GGA-PBEsol gives a film with its surfaces parallel to the (10-11) planes of NiFe4 (about 8 Å thick ({733} on the underlying cubic axes), with Ru for the outermost Fe) a calculated energy gap of 0.00 eV. GGA-PBEsol predicts that ZrW2Cr3N6 (P312) has a calculated energy gap of 0.00 eV.